{"compound": "ScAlN2", "space_group": "Pna21", "method": "MACE-MPA-0 (machine-learned potential)", "ΔHf [eV atom⁻¹]": -1.54}
{"compound": "CoNi3Ge2Si2", "space_group": "P4mm", "method": "r2SCAN meta-GGA", "remark": "doubtful: it includes the strain energy of another functional's geometry", "ΔHf [eV atom⁻¹]": -0.22}